{"compound": "Ba2MgAlBO6", "space_group": "R3m", "method": "PBEsol+D3(BJ)", "remark": "doubtful: it includes the strain energy of another functional's geometry", "energy of mixing ΔE_mix (reference states: Ba2MgB2O6 and Ba2MgAl2O6, both in space group R-3m) [meV per atom]": 13.02}